1. tetragonal Pt1 Rh3(100) surface (No. 139), 5.7 Å film: vdW-DF-C09 density of states within about 0.2 eV of the Fermi level 1.711 states/eV per atom
2. hexagonal Ca2 Ga6 Y1(10-10) surface (No. 191), 6.3 Å film: LDA (remark: doubtful) density of states within about 0.2 eV of the Fermi level 0.628 states/eV per atom
3. tetragonal Ag3 Ca1 In1(100) surface (No. 107), 10.3 Å film: r2SCAN+SOC density of states within about 0.2 eV of the Fermi level 0.492 states/eV per atom
4. monoclinic Mo1 Ta3 W2(100) surface (No. 10), 11.2 Å film: HSE density of states within about 0.2 eV of the Fermi level 0.727 states/eV per atom
5. orthorhombic Rh1 Si1 Ti1(100) surface (No. 62), 12.4 Å film: GGA-PBEsol density of states within about 0.2 eV of the Fermi level 0.746 states/eV per atom
6. tetragonal In4 Pd1 Zn1(101) surface (No. 123), 11.1 Å film: r²SCAN density of states within about 0.2 eV of the Fermi level 0.415 states/eV per atom
7. LaPdCuSn2 (P4/nmm), (100) surface, 9.0 Å film: HISS density of states within about 0.2 eV of the Fermi level 0.495 states/eV per atom
8. orthorhombic Au1 Ca3 Pt2 (No. 65): GGA-PBEsol density of states within about 0.2 eV of the Fermi level 0.309 states/eV per atom
9. tetragonal Cr4 Ru1(100) surface (No. 87), 6.4 Å film: r²SCAN density of states within about 0.2 eV of the Fermi level 1.028 states/eV per atom
10. tetragonal Cr1 N1 Ti1(100) surface (No. 129), 5.9 Å film: MS1 (remark: doubtful) density of states within about 0.2 eV of the Fermi level 0.436 states/eV per atom, spin polarisation near the Fermi level 31.69 %, largest spin moment on one atom 2.282 μB
11. orthorhombic Al2 Cu1 Ga1 Ir2 Ti3(010) surface (No. 38), 18.6 Å film: r²SCAN density of states within about 0.2 eV of the Fermi level 0.523 states/eV per atom
12. rhombohedral Co2 Ni2 Pt1(10-11) surface (No. 166), 4.4 Å film: LDA density of states within about 0.2 eV of the Fermi level 1.624 states/eV per atom, spin polarisation near the Fermi level -73.80 %, largest spin moment on one atom 1.919 μB